Relaxed structures from a DFT study of these cases:
- an N vacancy with added 2 H near the interface of pseudomorphic Al0.25Ga0.75N on GaN(0001)
- an N vacancy near the interface of pseudomorphic Al0.25Ga0.75N on GaN(0001)

They can include metastable forms and reference structures, such as a clean host or a free molecule. Learned potentials proposed many of the starting structures, and made any amorphous part.

A periodic cell (Al20Ga140H2N159, charge -1), relaxed in r2SCAN:
321
Lattice="12.7344 0 0 0 11.0283 0 0 0 25.7721" pbc="T T T"
N 0 1.841 0.707
N 3.184 1.839 0.662
N 6.368 1.841 0.708
N 9.55 1.839 0.663
N 1.59 4.595 0.707
N 4.778 4.595 0.708
N 7.957 4.595 0.708
N 11.144 4.594 0.707
N 0 7.352 0.662
N 3.184 7.354 0.708
N 6.368 7.353 0.664
N 9.55 7.354 0.708
N 1.594 10.109 0.708
N 4.775 10.109 0.708
N 7.96 10.109 0.709
N 11.14 10.109 0.709
Ga 1.597 0.923 1.331
Ga 4.771 0.923 1.332
Ga 7.964 0.923 1.334
Ga 11.137 0.923 1.332
Ga 0 3.677 1.343
Ga 3.184 3.671 1.331
Ga 6.368 3.677 1.345
Ga 9.55 3.671 1.332
Ga 1.587 6.437 1.332
Ga 4.781 6.437 1.333
Ga 7.954 6.436 1.334
Ga 11.147 6.436 1.332
Ga 0 9.184 1.33
Ga 3.185 9.191 1.343
Ga 6.367 9.185 1.335
Ga 9.55 9.19 1.345
N 1.595 0.919 3.285
N 4.776 0.919 3.286
N 7.96 0.919 3.288
N 11.139 0.919 3.287
N 0.001 3.675 3.293
N 3.186 3.674 3.285
N 6.37 3.675 3.296
N 9.551 3.674 3.286
N 1.591 6.434 3.286
N 4.78 6.434 3.287
N 7.958 6.433 3.29
N 11.144 6.433 3.286
N 0 9.186 3.284
N 3.186 9.19 3.293
N 6.368 9.187 3.289
N 9.549 9.187 3.295
Ga 0.001 1.835 3.924
Ga 3.186 1.837 3.925
Ga 6.368 1.837 3.93
Ga 9.549 1.839 3.929
Ga 1.595 4.595 3.925
Ga 4.778 4.595 3.927
Ga 7.962 4.594 3.931
Ga 11.142 4.594 3.926
Ga 9.552 7.349 3.93
Ga -0.001 7.35 3.928
Ga 3.187 7.351 3.925
Ga 6.369 7.352 3.933
Ga 1.592 10.107 3.921
Ga 4.778 10.11 3.928
Ga 7.959 10.109 3.929
Ga 11.143 10.106 3.923
N 0.001 1.832 5.875
N 3.188 1.836 5.873
N 6.368 1.837 5.883
N 9.547 1.84 5.879
N 1.597 4.594 5.876
N 4.782 4.595 5.878
N 7.963 4.592 5.884
N 11.144 4.592 5.878
N 9.553 7.346 5.882
N 12.732 7.349 5.878
N 3.19 7.352 5.876
N 6.37 7.351 5.884
N 1.594 10.103 5.871
N 4.778 10.11 5.881
N 7.959 10.108 5.881
N 11.142 10.101 5.872
Ga 1.599 0.912 6.507
Ga 4.777 0.919 6.526
Ga 7.959 0.918 6.526
Ga 11.136 0.911 6.507
Ga 0.003 3.673 6.514
Ga 3.191 3.673 6.514
Ga 6.371 3.675 6.528
Ga 9.556 3.676 6.529
Ga 1.595 6.436 6.511
Ga 4.778 6.431 6.523
Ga 7.96 6.429 6.527
Ga 11.145 6.426 6.527
Ga 0.001 9.188 6.516
Ga 3.186 9.19 6.52
Ga 6.368 9.19 6.526
Ga 9.55 9.184 6.521
N 1.605 0.907 8.45
N 11.125 0.902 8.447
N 4.775 0.922 8.476
N 7.957 0.918 8.476
N 0.01 3.666 8.465
N 3.196 3.672 8.459
N 6.373 3.676 8.481
N 9.562 3.677 8.482
N 1.597 6.442 8.455
N 4.78 6.429 8.472
N 7.959 6.428 8.476
N 11.146 6.419 8.479
N 0.002 9.187 8.463
N 3.188 9.191 8.47
N 6.367 9.19 8.476
N 9.545 9.178 8.471
Ga 3.179 1.84 9.118
Ga 6.367 1.838 9.124
Ga 9.551 1.836 9.118
Ga 12.73 1.804 9.063
Ga 1.61 4.604 9.083
Ga 4.777 4.593 9.125
Ga 7.968 4.592 9.129
Ga 11.161 4.582 9.135
Ga 0.003 7.349 9.112
Ga 9.553 7.34 9.121
Ga 3.19 7.353 9.111
Ga 6.37 7.351 9.119
Ga 1.592 10.105 9.114
Ga 4.777 10.114 9.12
Ga 7.959 10.108 9.12
Ga 11.14 10.097 9.106
N 12.716 1.764 10.979
N 1.627 4.63 11.013
N 11.134 10.08 11.05
N 3.165 1.849 11.069
N 6.362 1.841 11.074
N 9.549 1.841 11.064
N 4.774 4.598 11.077
N 7.976 4.592 11.077
N 11.195 4.567 11.11
N 9.555 7.33 11.066
N 0 7.351 11.053
N 3.197 7.362 11.056
N 6.371 7.358 11.067
N 1.59 10.102 11.065
N 4.778 10.125 11.07
N 7.956 10.113 11.071
Ga 0.09 3.615 11.617
Ga 1.572 0.914 11.71
Ga 4.76 0.937 11.719
Ga 7.96 0.928 11.72
Ga 11.129 0.888 11.689
Ga 3.166 3.692 11.74
Ga 6.37 3.683 11.713
Ga 4.777 6.439 11.715
Ga 7.958 6.43 11.72
Ga 11.157 6.426 11.735
Ga 1.599 6.455 11.707
Ga 3.187 9.196 11.703
Ga 6.364 9.197 11.717
Ga 9.543 9.173 11.702
Ga 12.731 9.182 11.711
Ga 9.576 3.677 11.753
H 0.571 3.071 13.044
N 11.039 0.819 13.633
N 1.595 6.579 13.643
N 3.202 9.221 13.646
N 9.501 9.176 13.644
N 1.607 0.905 13.678
N 4.72 0.976 13.676
N 7.981 0.967 13.677
N 3.089 3.691 13.69
N 6.342 3.7 13.655
N 9.576 3.686 13.688
N 4.806 6.465 13.67
N 7.905 6.456 13.674
N 11.141 6.535 13.671
N 6.355 9.175 13.675
N 12.726 9.169 13.669
Ga 12.659 1.693 14.295
Al 3.136 1.88 14.276
Ga 6.355 1.866 14.286
Al 9.576 1.87 14.266
H 11.841 3.057 14.275
Ga 4.717 4.607 14.286
Ga 7.97 4.599 14.284
Ga 1.321 4.71 14.256
Ga 3.201 7.385 14.288
Al 6.359 7.364 14.277
Ga 9.52 7.352 14.295
Al 12.732 7.375 14.268
Ga 1.595 10.092 14.293
Ga 4.77 10.146 14.289
Ga 7.948 10.135 14.286
Ga 11.102 10.052 14.284
Ga 11.364 4.668 14.355
N 3.178 1.846 16.175
N 9.558 1.848 16.169
N 6.364 1.885 16.247
N 4.798 4.586 16.246
N 7.918 4.585 16.248
N 6.361 7.363 16.174
N 12.73 7.363 16.173
N 4.741 10.105 16.249
N 7.984 10.105 16.247
N 11.101 10.084 16.25
N 0.017 1.839 16.279
N 1.556 4.589 16.274
N 11.156 4.611 16.33
N 3.185 7.398 16.251
N 9.536 7.399 16.257
N 1.625 10.085 16.254
Ga 4.764 0.938 16.845
Ga 7.967 0.939 16.84
Ga 3.166 3.685 16.835
Al 6.359 3.688 16.838
Ga 9.548 3.685 16.843
Al 12.728 3.676 16.841
Ga 1.581 6.441 16.847
Ga 4.775 6.442 16.846
Ga 7.946 6.44 16.849
Al 3.185 9.194 16.848
Ga 6.363 9.195 16.846
Al 9.539 9.196 16.849
Ga 12.731 9.187 16.85
Ga 1.607 0.915 16.862
Ga 11.133 0.919 16.854
Ga 11.141 6.458 16.869
N 6.362 3.683 18.736
N 12.732 3.671 18.747
N 3.184 9.195 18.743
N 9.543 9.197 18.744
N 1.631 0.936 18.824
N 4.742 0.944 18.808
N 7.989 0.945 18.805
N 11.103 0.938 18.816
N 3.183 3.64 18.811
N 9.54 3.64 18.816
N 1.555 6.463 18.815
N 4.806 6.457 18.81
N 7.921 6.457 18.812
N 11.172 6.47 18.831
N 6.364 9.158 18.808
N 12.732 9.159 18.814
Ga 0 1.844 19.407
Al 3.185 1.845 19.41
Al 9.547 1.844 19.409
Ga 6.366 1.852 19.403
Ga 1.583 4.595 19.399
Ga 4.776 4.596 19.405
Ga 7.949 4.595 19.407
Ga 11.144 4.596 19.397
Al -0.001 7.361 19.416
Ga 3.181 7.362 19.409
Al 6.363 7.357 19.407
Ga 9.544 7.365 19.414
Ga 1.597 10.108 19.413
Ga 4.768 10.113 19.407
Ga 7.96 10.115 19.407
Ga 11.133 10.109 19.411
N 3.184 1.842 21.303
N 9.549 1.84 21.302
N 0 7.357 21.307
N 6.365 7.357 21.3
N 6.366 1.881 21.368
N 12.733 1.877 21.372
N 1.557 4.58 21.368
N 4.807 4.58 21.369
N 7.922 4.58 21.371
N 11.173 4.58 21.367
N 3.183 7.394 21.372
N 9.546 7.395 21.375
N 1.624 10.092 21.375
N 4.741 10.095 21.37
N 7.989 10.095 21.37
N 11.107 10.092 21.373
Ga 1.597 0.926 21.968
Ga 4.769 0.927 21.969
Ga 7.963 0.927 21.969
Ga 11.134 0.926 21.969
Ga 3.181 3.674 21.967
Al 6.365 3.68 21.969
Ga 9.549 3.673 21.965
Al 12.732 3.679 21.965
Ga 1.585 6.439 21.968
Ga 4.78 6.44 21.968
Ga 7.949 6.44 21.97
Ga 11.146 6.439 21.966
Al 3.183 9.193 21.971
Ga 6.365 9.187 21.968
Al 9.547 9.194 21.972
Ga 12.732 9.187 21.973
N 1.626 0.941 23.928
N 4.74 0.941 23.928
N 7.992 0.942 23.928
N 11.106 0.941 23.928
N 3.183 3.638 23.927
N 9.549 3.638 23.926
N -0.001 3.678 23.862
N 6.366 3.678 23.864
N 1.557 6.455 23.928
N 4.81 6.456 23.928
N 7.922 6.455 23.929
N 11.176 6.455 23.927
N 3.184 9.192 23.866
N 6.366 9.152 23.928
N 9.549 9.193 23.866
N 12.733 9.153 23.931
Ga -0.001 1.845 24.525
Al 3.183 1.84 24.535
Ga 6.367 1.845 24.528
Al 9.55 1.841 24.536
Ga 1.587 4.595 24.526
Ga 4.778 4.595 24.527
Ga 7.954 4.595 24.527
Ga 11.145 4.595 24.525
Al -0.001 7.353 24.535
Ga 3.183 7.358 24.527
Al 6.367 7.354 24.537
Ga 9.55 7.358 24.527
Ga 1.595 10.109 24.527
Ga 4.772 10.109 24.527
Ga 7.961 10.11 24.528
Ga 11.137 10.11 24.528

A periodic cell (Al20Ga140H2N159, charge +2, net moment 1 μB), relaxed in r2SCAN:
321
Lattice="12.7344 0 0 0 11.0283 0 0 0 25.7721" pbc="T T T"
N 0.001 1.838 0.72
N 3.184 1.837 0.674
N 6.367 1.838 0.718
N 9.551 1.836 0.669
N 1.591 4.591 0.72
N 4.777 4.591 0.72
N 7.957 4.592 0.716
N 11.145 4.591 0.717
N 0.001 7.349 0.671
N 3.184 7.35 0.719
N 6.367 7.349 0.672
N 9.551 7.352 0.714
N 1.593 10.107 0.718
N 4.775 10.107 0.716
N 7.962 10.106 0.713
N 11.14 10.105 0.715
Ga 1.598 0.919 1.336
Ga 4.77 0.919 1.335
Ga 7.965 0.918 1.331
Ga 11.136 0.918 1.333
Ga 0 3.674 1.349
Ga 3.184 3.668 1.338
Ga 6.367 3.674 1.348
Ga 9.551 3.667 1.332
Ga 1.586 6.432 1.337
Ga 4.782 6.432 1.337
Ga 7.955 6.434 1.333
Ga 11.147 6.434 1.333
Ga -0.001 9.181 1.332
Ga 3.185 9.187 1.342
Ga 6.369 9.182 1.332
Ga 9.55 9.187 1.345
N 1.597 0.912 3.298
N 4.774 0.913 3.297
N 7.964 0.911 3.289
N 11.139 0.911 3.291
N 0.003 3.67 3.307
N 3.185 3.667 3.303
N 6.368 3.671 3.305
N 9.552 3.666 3.29
N 1.59 6.424 3.299
N 4.78 6.424 3.299
N 7.96 6.427 3.291
N 11.144 6.427 3.291
N -0.001 9.178 3.289
N 3.186 9.181 3.295
N 6.37 9.181 3.289
N 9.551 9.181 3.299
Ga 3.187 1.831 3.926
Ga 6.373 1.827 3.912
Ga 9.55 1.831 3.92
Ga 12.731 1.827 3.912
Ga 1.595 4.587 3.926
Ga 4.776 4.587 3.926
Ga 7.965 4.59 3.916
Ga 11.139 4.59 3.916
Ga 3.185 7.345 3.914
Ga 6.374 7.346 3.919
Ga 9.552 7.343 3.921
Ga 12.731 7.344 3.92
Ga 1.592 10.095 3.91
Ga 4.779 10.097 3.913
Ga 7.961 10.102 3.919
Ga 11.143 10.099 3.916
N 3.189 1.829 5.902
N 6.377 1.823 5.872
N 9.55 1.829 5.88
N 12.73 1.82 5.874
N 1.597 4.58 5.905
N 4.777 4.582 5.905
N 7.968 4.586 5.878
N 11.141 4.585 5.879
N 3.185 7.342 5.876
N 6.377 7.342 5.878
N 9.554 7.338 5.885
N 12.731 7.338 5.881
N 1.593 10.085 5.87
N 4.78 10.09 5.874
N 7.963 10.098 5.88
N 11.142 10.092 5.877
Ga 1.584 0.89 6.472
Ga 4.795 0.895 6.484
Ga 7.965 0.904 6.506
Ga 11.133 0.898 6.494
Ga 3.188 3.663 6.515
Ga 6.387 3.657 6.488
Ga 9.553 3.664 6.507
Ga 12.722 3.656 6.485
Ga 1.592 6.435 6.493
Ga 4.782 6.438 6.488
Ga 7.963 6.421 6.51
Ga 11.142 6.419 6.511
Ga 3.188 9.179 6.503
Ga 6.375 9.178 6.505
Ga 9.551 9.175 6.507
Ga 12.731 9.175 6.502
N 1.581 0.872 8.43
N 4.805 0.884 8.444
N 7.964 0.904 8.469
N 11.129 0.892 8.454
N 12.714 3.642 8.457
N 6.4 3.652 8.453
N 9.558 3.66 8.476
N 1.589 6.438 8.461
N 4.785 6.449 8.45
N 7.962 6.415 8.474
N 11.145 6.41 8.481
N 3.19 9.174 8.469
N 6.378 9.177 8.468
N 9.549 9.169 8.472
N 12.729 9.171 8.465
N 3.188 3.66 8.572
Ga 3.189 1.723 9.001
Ga 12.728 1.788 9.044
Ga 1.52 4.617 9.02
Ga 4.862 4.63 9.014
Ga 6.379 1.818 9.096
Ga 9.55 1.821 9.096
Ga 7.979 4.583 9.107
Ga 11.136 4.577 9.102
Ga 3.189 7.341 9.098
Ga 9.551 7.335 9.104
Ga 12.725 7.345 9.102
Ga 6.384 7.351 9.101
Ga 1.587 10.071 9.091
Ga 4.79 10.081 9.099
Ga 7.964 10.097 9.101
Ga 11.138 10.087 9.093
N 0.003 1.742 10.998
N 3.189 1.767 10.993
Ga 3.208 3.64 10.978
N 4.817 4.606 11.011
N 6.366 1.827 11.059
N 9.552 1.829 11.058
N 1.559 4.572 11.055
N 7.972 4.581 11.074
N 11.171 4.566 11.095
N 0.006 7.331 11.065
N 3.184 7.324 11.062
N 6.369 7.341 11.061
N 9.555 7.327 11.067
N 1.596 10.077 11.053
N 4.781 10.098 11.062
N 7.958 10.101 11.063
N 11.141 10.079 11.055
Ga 12.731 3.55 11.624
Ga 1.599 0.878 11.673
Ga 4.789 0.903 11.701
Ga 7.961 0.909 11.701
Ga 11.123 0.881 11.675
Ga 6.379 3.658 11.691
Ga 9.561 3.659 11.706
Ga 1.593 6.426 11.705
Ga 4.78 6.433 11.702
Ga 7.959 6.423 11.705
Ga 11.15 6.423 11.701
Ga 3.191 9.174 11.685
Ga 6.372 9.181 11.703
Ga 9.545 9.172 11.686
Ga 12.733 9.174 11.697
H 2.982 3.846 12.905
N 1.64 0.925 13.636
N 11.088 0.92 13.64
N 6.353 3.685 13.64
N 3.192 9.202 13.634
N 9.537 9.201 13.635
N 4.731 0.961 13.66
N 7.985 0.957 13.662
N 9.587 3.657 13.676
N 1.567 6.5 13.668
N 4.804 6.454 13.664
N 7.923 6.454 13.667
N 11.165 6.491 13.666
N 6.364 9.166 13.664
N 12.73 9.169 13.66
N 3.102 3.686 13.896
H 0.014 4.248 14.071
Ga 12.726 1.738 14.227
Al 3.172 1.808 14.315
Ga 6.363 1.846 14.296
Al 9.549 1.845 14.279
Ga 4.816 4.636 14.342
Ga 7.947 4.607 14.296
Ga 3.206 7.387 14.302
Al 6.368 7.368 14.277
Ga 9.523 7.385 14.295
Al 12.727 7.388 14.287
Ga 1.597 10.09 14.29
Ga 4.779 10.123 14.289
Ga 7.952 10.127 14.288
Ga 11.128 10.094 14.289
Ga 11.033 4.723 14.382
Ga 1.59 4.776 14.48
N -0.001 1.92 16.171
N 3.182 1.853 16.186
N 6.362 1.888 16.244
N 9.546 1.854 16.164
N 7.923 4.588 16.242
N 3.182 7.407 16.25
N 6.363 7.364 16.166
N 9.547 7.405 16.244
N 12.733 7.37 16.175
N 1.619 10.112 16.237
N 4.743 10.108 16.238
N 7.986 10.106 16.238
N 11.109 10.11 16.237
N 4.808 4.594 16.27
N 11.155 4.603 16.281
N 1.56 4.619 16.355
Ga 11.129 0.943 16.843
Ga 1.592 0.942 16.855
Ga 4.773 0.931 16.87
Ga 7.96 0.932 16.858
Ga 3.198 3.676 16.901
Al 6.369 3.685 16.869
Ga 9.528 3.672 16.879
Al 12.719 3.696 16.877
Ga 1.583 6.499 16.92
Ga 4.783 6.46 16.879
Ga 7.947 6.452 16.863
Ga 11.143 6.479 16.889
Al 3.185 9.214 16.858
Ga 6.365 9.196 16.857
Al 9.544 9.21 16.854
Ga 12.729 9.207 16.864
N 6.365 3.687 18.748
N 12.725 3.683 18.749
N 3.18 9.206 18.74
N 9.548 9.204 18.737
N 4.74 0.949 18.813
N 7.99 0.95 18.805
N 1.615 0.955 18.799
N 11.112 0.955 18.791
N 3.184 3.649 18.832
N 9.545 3.649 18.817
N 1.556 6.477 18.845
N 4.805 6.466 18.819
N 7.923 6.463 18.809
N 11.174 6.469 18.823
N 6.364 9.163 18.805
N 12.731 9.167 18.808
Al 3.18 1.845 19.427
Al 9.548 1.847 19.419
Ga 6.367 1.855 19.428
Ga 12.729 1.854 19.433
Ga 1.58 4.604 19.434
Ga 4.784 4.605 19.437
Ga 7.948 4.605 19.432
Ga 11.141 4.604 19.433
Ga 3.188 7.38 19.442
Al 6.367 7.365 19.424
Ga 9.543 7.375 19.429
Al 12.728 7.373 19.441
Ga 1.595 10.12 19.424
Ga 4.769 10.117 19.426
Ga 7.961 10.117 19.422
Ga 11.133 10.121 19.419
N 3.18 1.843 21.307
N 9.551 1.844 21.301
N 6.366 7.36 21.305
N 12.73 7.364 21.316
N 6.366 1.883 21.375
N 12.732 1.883 21.377
N 1.556 4.584 21.379
N 4.807 4.584 21.382
N 7.924 4.584 21.378
N 11.173 4.585 21.378
N 3.184 7.4 21.385
N 9.548 7.399 21.375
N 1.623 10.1 21.372
N 4.741 10.098 21.375
N 7.99 10.098 21.371
N 11.107 10.101 21.369
Ga 1.596 0.93 21.988
Ga 4.767 0.929 21.985
Ga 7.964 0.929 21.982
Ga 11.133 0.93 21.985
Ga 3.181 3.674 21.986
Al 6.366 3.682 21.987
Ga 9.548 3.674 21.985
Al 12.732 3.683 21.988
Ga 1.583 6.446 21.988
Ga 4.783 6.445 21.989
Ga 7.95 6.445 21.986
Ga 11.145 6.445 21.988
Al 3.182 9.2 21.988
Ga 6.366 9.19 21.984
Al 9.549 9.199 21.981
Ga 12.732 9.194 21.986
N 1.625 0.943 23.938
N 4.74 0.942 23.936
N 7.993 0.942 23.933
N 11.107 0.942 23.935
N 3.182 3.638 23.937
N 9.55 3.638 23.935
N -0.001 3.678 23.875
N 6.366 3.679 23.875
N 1.557 6.455 23.938
N 4.81 6.456 23.939
N 7.923 6.456 23.936
N 11.176 6.456 23.937
N -0.001 9.154 23.936
N 3.182 9.194 23.875
N 6.366 9.152 23.934
N 9.55 9.194 23.869
Ga -0.001 1.845 24.54
Al 3.183 1.841 24.548
Ga 6.367 1.845 24.538
Al 9.55 1.84 24.545
Ga 1.587 4.595 24.54
Ga 4.778 4.595 24.539
Ga 7.954 4.595 24.537
Ga 11.145 4.595 24.538
Al -0.001 7.354 24.546
Ga 3.183 7.359 24.539
Al 6.367 7.354 24.547
Ga 9.55 7.36 24.536
Ga 1.594 10.11 24.539
Ga 4.772 10.11 24.537
Ga 7.963 10.109 24.534
Ga 11.137 10.109 24.537

A periodic cell (Al20Ga140H2N159, charge -2, net moment 1 μB), relaxed in r2SCAN:
321
Lattice="12.7344 0 0 0 11.0283 0 0 0 25.7721" pbc="T T T"
N 3.183 1.838 0.66
N 6.367 1.84 0.707
N 9.549 1.838 0.66
N 12.733 1.84 0.705
N 1.589 4.595 0.705
N 4.777 4.595 0.707
N 7.957 4.595 0.706
N 11.143 4.594 0.705
N -0.001 7.352 0.659
N 3.183 7.355 0.706
N 6.367 7.353 0.661
N 9.55 7.354 0.706
N 1.592 10.108 0.705
N 4.774 10.108 0.706
N 7.96 10.108 0.707
N 11.139 10.108 0.706
Ga 1.596 0.922 1.331
Ga 4.77 0.922 1.333
Ga 7.963 0.922 1.335
Ga 11.136 0.922 1.333
Ga -0.001 3.676 1.344
Ga 3.183 3.671 1.332
Ga 6.368 3.676 1.346
Ga 9.55 3.67 1.333
Ga 1.586 6.437 1.333
Ga 4.781 6.437 1.333
Ga 7.954 6.436 1.335
Ga 11.147 6.436 1.332
Ga 3.183 9.191 1.345
Ga 6.367 9.185 1.335
Ga 9.55 9.19 1.347
Ga 12.733 9.184 1.331
N 1.594 0.92 3.284
N 4.776 0.92 3.286
N 7.961 0.919 3.288
N 11.14 0.919 3.287
N 0.001 3.676 3.293
N 3.186 3.675 3.285
N 6.371 3.676 3.295
N 9.552 3.674 3.287
N 1.591 6.436 3.286
N 4.78 6.436 3.286
N 7.959 6.434 3.289
N 11.145 6.433 3.285
N 0 9.188 3.284
N 3.186 9.192 3.293
N 6.368 9.188 3.289
N 9.551 9.188 3.296
Ga 0 1.836 3.926
Ga 3.185 1.837 3.927
Ga 6.368 1.837 3.93
Ga 9.55 1.839 3.933
Ga 1.595 4.596 3.925
Ga 4.779 4.597 3.925
Ga 7.963 4.595 3.932
Ga 11.143 4.595 3.928
Ga 9.553 7.35 3.931
Ga -0.001 7.353 3.929
Ga 3.187 7.354 3.925
Ga 6.37 7.353 3.934
Ga 1.591 10.109 3.925
Ga 4.778 10.111 3.93
Ga 7.959 10.109 3.931
Ga 11.143 10.108 3.927
N 0 1.835 5.878
N 3.186 1.836 5.875
N 6.368 1.838 5.884
N 9.548 1.84 5.883
N 1.597 4.598 5.878
N 4.783 4.598 5.876
N 7.965 4.595 5.885
N 11.145 4.594 5.88
N 9.554 7.348 5.885
N 3.191 7.357 5.876
N 6.372 7.354 5.885
N 12.731 7.353 5.879
N 1.591 10.107 5.877
N 4.778 10.112 5.883
N 7.96 10.109 5.884
N 11.142 10.105 5.879
Ga 1.596 0.916 6.514
Ga 4.776 0.921 6.526
Ga 7.958 0.918 6.526
Ga 11.139 0.914 6.515
Ga 0.003 3.675 6.516
Ga 3.193 3.675 6.509
Ga 6.372 3.677 6.525
Ga 9.557 3.677 6.529
Ga 1.595 6.443 6.507
Ga 4.779 6.434 6.521
Ga 7.962 6.432 6.527
Ga 11.146 6.428 6.529
Ga 0.001 9.19 6.523
Ga 3.185 9.195 6.522
Ga 6.368 9.192 6.526
Ga 9.551 9.186 6.526
N 1.599 0.915 8.462
N 4.773 0.925 8.479
N 7.956 0.916 8.478
N 11.132 0.908 8.461
N 0.014 3.672 8.468
N 3.203 3.673 8.454
N 6.376 3.677 8.48
N 9.564 3.676 8.484
N 4.782 6.435 8.472
N 7.963 6.431 8.478
N 11.149 6.421 8.483
N 1.599 6.457 8.45
N 0.002 9.19 8.475
N 3.186 9.201 8.476
N 6.367 9.192 8.479
N 9.549 9.18 8.479
Ga 3.177 1.844 9.119
Ga 6.366 1.839 9.122
Ga 9.549 1.834 9.117
Ga 12.731 1.818 9.084
Ga 1.619 4.616 9.062
Ga 4.782 4.599 9.117
Ga 7.969 4.594 9.123
Ga 11.161 4.584 9.134
Ga 9.558 7.341 9.127
Ga 0.003 7.351 9.118
Ga 3.193 7.363 9.108
Ga 6.373 7.353 9.117
Ga 1.589 10.114 9.124
Ga 4.778 10.118 9.12
Ga 7.96 10.106 9.121
Ga 11.141 10.102 9.116
N 12.711 1.789 11.015
N 1.647 4.649 10.981
N 6.358 1.84 11.075
N 9.537 1.83 11.061
N 3.16 1.855 11.073
N 4.785 4.607 11.071
N 7.975 4.593 11.072
N 11.189 4.556 11.11
N -0.001 7.346 11.066
N 9.563 7.324 11.076
N 3.206 7.379 11.057
N 6.376 7.357 11.068
N 1.58 10.118 11.079
N 4.777 10.129 11.073
N 7.957 10.104 11.075
N 11.135 10.088 11.063
Ga 0.096 3.628 11.613
Ga 1.561 0.932 11.741
Ga 4.754 0.94 11.717
Ga 7.949 0.915 11.717
Ga 11.119 0.896 11.71
Ga 3.179 3.701 11.71
Ga 6.373 3.682 11.705
Ga 9.561 3.66 11.736
Ga 4.782 6.446 11.711
Ga 7.962 6.427 11.719
Ga 1.614 6.459 11.689
Ga 3.18 9.214 11.704
Ga 6.361 9.194 11.715
Ga 9.548 9.167 11.709
Ga 12.727 9.18 11.72
Ga 11.157 6.402 11.751
H 0.794 3.472 13.042
N 11.003 0.837 13.647
N 1.64 6.572 13.635
N 3.172 9.264 13.649
N 7.937 0.92 13.676
N 1.522 1.002 13.694
N 4.7 0.971 13.676
N 9.456 3.611 13.672
N 3.198 3.682 13.68
N 6.343 3.683 13.65
N 7.909 6.445 13.677
N 11.16 6.383 13.689
N 4.811 6.477 13.673
N 9.519 9.14 13.653
N 12.716 9.133 13.678
N 6.344 9.165 13.675
Ga 6.334 1.85 14.288
Al 9.506 1.814 14.268
Al 3.116 1.87 14.276
Ga 12.489 2.013 14.257
Ga 4.782 4.619 14.295
Ga 7.934 4.594 14.294
H 0.098 4.749 14.283
Ga 1.679 4.736 14.301
Ga 9.559 7.299 14.286
Al 12.73 7.308 14.265
Ga 3.216 7.434 14.283
Al 6.368 7.364 14.277
Ga 4.763 10.149 14.287
Ga 7.949 10.095 14.285
Ga 11.114 10.064 14.285
Ga 1.541 10.16 14.283
Ga 11.191 4.349 14.353
N 3.17 1.845 16.175
N 9.531 1.83 16.172
N -0.001 7.339 16.169
N 3.188 7.406 16.248
N 6.364 7.358 16.174
N 9.542 7.383 16.25
N 1.611 10.094 16.245
N 4.739 10.103 16.248
N 7.981 10.088 16.248
N 11.099 10.08 16.25
N 6.353 1.879 16.25
N 12.718 1.87 16.276
N 1.6 4.583 16.285
N 4.809 4.588 16.255
N 7.913 4.577 16.257
N 11.136 4.571 16.329
Ga 1.572 0.93 16.834
Ga 4.753 0.932 16.846
Ga 7.951 0.919 16.845
Ga 11.127 0.918 16.843
Al 6.36 3.68 16.85
Al 12.732 3.68 16.84
Ga 4.778 6.446 16.849
Ga 7.949 6.435 16.849
Ga 11.139 6.426 16.843
Al 3.174 9.205 16.841
Ga 6.358 9.188 16.846
Al 9.541 9.182 16.841
Ga 12.726 9.175 16.836
Ga 3.193 3.669 16.866
Ga 9.53 3.659 16.866
Ga 1.591 6.445 16.855
N 0.004 3.68 18.746
N 6.361 3.677 18.744
N 3.179 9.196 18.736
N 9.541 9.189 18.737
N 1.623 0.939 18.808
N 4.736 0.94 18.808
N 7.981 0.936 18.808
N 11.097 0.935 18.811
N 3.189 3.636 18.825
N 9.535 3.631 18.828
N 1.558 6.46 18.815
N 4.804 6.455 18.811
N 7.92 6.452 18.811
N 11.172 6.459 18.815
N 6.359 9.153 18.807
N 12.729 9.152 18.803
Al 3.177 1.836 19.41
Ga 6.36 1.845 19.409
Al 9.542 1.833 19.412
Ga 12.729 1.845 19.397
Ga 1.586 4.594 19.406
Ga 4.779 4.595 19.414
Ga 7.946 4.592 19.414
Ga 11.144 4.592 19.396
Ga 3.181 7.365 19.409
Al 6.363 7.354 19.408
Ga 9.548 7.358 19.407
Al 12.729 7.354 19.407
Ga 1.59 10.11 19.402
Ga 4.764 10.109 19.406
Ga 7.958 10.105 19.406
Ga 11.131 10.104 19.402
N 3.18 1.838 21.301
N 9.545 1.835 21.301
N 6.364 7.354 21.297
N 12.732 7.353 21.298
N 6.363 1.877 21.369
N 12.729 1.876 21.364
N 1.557 4.578 21.369
N 4.807 4.579 21.373
N 7.92 4.577 21.373
N 11.171 4.576 21.364
N 3.182 7.393 21.369
N 9.546 7.391 21.369
N 1.62 10.09 21.365
N 4.739 10.091 21.367
N 7.987 10.09 21.367
N 11.105 10.088 21.365
Ga 1.592 0.923 21.966
Ga 4.765 0.923 21.97
Ga 7.96 0.922 21.97
Ga 11.133 0.922 21.965
Ga 3.18 3.669 21.968
Al 6.364 3.676 21.973
Ga 9.548 3.668 21.966
Al 12.73 3.676 21.964
Ga 1.583 6.438 21.968
Ga 4.779 6.439 21.971
Ga 7.949 6.438 21.97
Ga 11.146 6.436 21.965
Al 3.179 9.192 21.969
Ga 6.363 9.184 21.969
Al 9.547 9.19 21.968
Ga 12.73 9.183 21.967
N 1.624 0.94 23.923
N 4.738 0.939 23.926
N 7.991 0.939 23.926
N 11.105 0.939 23.923
N 3.182 3.636 23.925
N 9.549 3.635 23.924
N 6.365 3.676 23.864
N 12.732 3.676 23.858
N 1.555 6.454 23.924
N 4.809 6.455 23.927
N 7.921 6.454 23.926
N 11.175 6.454 23.923
N 3.181 9.191 23.861
N 6.365 9.15 23.925
N 9.548 9.191 23.861
N 12.732 9.15 23.924
Al 3.181 1.838 24.535
Ga 6.365 1.843 24.529
Al 9.549 1.838 24.535
Ga 12.732 1.843 24.526
Ga 1.585 4.593 24.526
Ga 4.777 4.593 24.529
Ga 7.954 4.593 24.528
Ga 11.145 4.593 24.525
Ga 3.181 7.358 24.528
Al 6.366 7.353 24.538
Ga 9.549 7.357 24.527
Al 12.732 7.352 24.534
Ga 1.593 10.108 24.526
Ga 4.769 10.107 24.528
Ga 7.961 10.107 24.529
Ga 11.136 10.107 24.527
